Simulation summary

## elementary step CHCHCHCCCHO* + * → CHCCCHO* + C2H2* on Mo(110)
RPBE//rev-vdW-DF2 results
remark: not checked against measurements
reaction energy (each species adsorbed separately): -0.95 eV